DFT results

According to GAM, the (11-20) surface of MgCd2ZnS4 (R3m) (6.0 Å film) has an EA of 3.68 eV. At the HSE06 level, the point defect Te_W in β-WSi2 (substitution level 1/9) (remark: doubtful: it includes the strain energy of another functional's geometry) shows a substitution energy E_sub of 7.14 eV.